DFT results

At the r2SCAN with half a core hole level, an O atom (neighbours Ga at 1.85 Å (which has 4 O), Zn at 1.91 Å (3 O), Zn at 2.06 Å (4 O), Zn at 2.08 Å (3 O); 3.04 Å from the defect) at an O vacancy (charge 0; the missing O was bonded to 1 Ga and 3 Zn; nearest metals Ga at 1.6 Å, Zn at 1.7 Å, Zn at 2.5 Å, Zn at 2.6 Å and Zn at 3.7 Å) in amorphous InGaZnO4 of low density (5.24 g/cm³) (1 eV broadening, energy scale calibrated to ZnO's measured peak) (remark: such values missed their lab check; a learned potential made the glass) shows a rising-edge energy at 0.25 Mb in the O K-edge absorption spectrum of 532.33 eV, an O K-edge XAS centroid (528–548 eV) of 539.00 eV, a 1st peak energy in O K-XANES (of 4 peaks) of 533.2 eV, a position of the 2nd of 4 oxygen K-edge absorption peaks of 535.6 eV, an energy of the 3rd of 4 peaks in the O K-edge XAS spectrum of 537.3 eV and a position of the 4th of 4 absorption peaks at the O K edge of 543.7 eV.